Calculated properties

cubic lead bromide (PbBr₃) (Pm3̄m) by r2SCAN+rVV10 => cell volume per atom 44.3 Å³ per atom
trigonal calcium cadmium tungsten oxide (Ca₂CdWO₆) (P3̄1c) by r2SCAN+U => cell volume per atom 14.1 Å³ per atom